{"formula": "Ga₄Al₂PN₅", "sg": "C2, no. 5", "xc": "r²SCAN", "average nearest-neighbor distance around N (CN = 4) [Å]": 1.967, "average nearest-neighbor distance around P (CN = 4) [Å]": 2.217}
{"formula": "Ga₄Al₂P₅N", "sg": "C2, no. 5", "xc": "r²SCAN", "average nearest-neighbor distance around N (CN = 4) [Å]": 2.012, "average nearest-neighbor distance around P (CN = 4) [Å]": 2.350}
{"formula": "ordered In₀.₅Ga₁.₅AlAsN₂", "sg": "Cm, no. 8", "xc": "PBE", "average nearest-neighbor distance around N (CN = 4) [Å]": 2.034, "average nearest-neighbor distance around As (CN = 4) [Å]": 2.478}
{"formula": "Ga₂AsN", "sg": "Cm, no. 8", "xc": "r²SCAN", "average nearest-neighbor distance around N (CN = 4) [Å]": 2.007, "average nearest-neighbor distance around As (CN = 4) [Å]": 2.419}